Simulation summary

GFN1-xTB (tight binding) gives In2AlGaP3As (space group Pm) a volume of 24.2 Å³/atom.